Simulation summary

Crystal & Space group & Case & Method & Remark & Result \\
\hline
B5P2AsBi2 & No. 5 & - & r2SCAN & - & formation energy 0.2 eV per atom \\
In4PSb3 & R3m & -3% biaxial strain in the (0001) plane & PBEsol & - & min. optical phonon freq. at Γ (imag. as negative) 26.57 cm-1 \\
CsRbLu2O4 & No. 187 & - & PBEsol & - & θ_D from the mean sound velocity 329.7 K \\
Al4PAsSb2 & No. 160 & - & optB88-vdW & doubtful: it includes the strain energy of another functional's geometry & formation energy -0.4 eV per atom \\